DFT results

PET-OMat-S (machine-learned potential) predicts that ordered BaGa$_{2}$Te$_{0.5}$Se$_{3.5}$ in Pm has a shear modulus (Hill average) of 13.01 GPa, a Young's modulus (Hill average) of 33.00 GPa, a highest zone-centre vibration of the computed cell of 270.6 cm⁻¹, an energy of mixing from BaGa2Te4 and BaGa2Se4 in the Cccm structure of 5.518 meV/atom, a Poisson's ratio (Hill average) of 0.269 and a longitudinal speed of sound in a polycrystal of 2.961 km/s.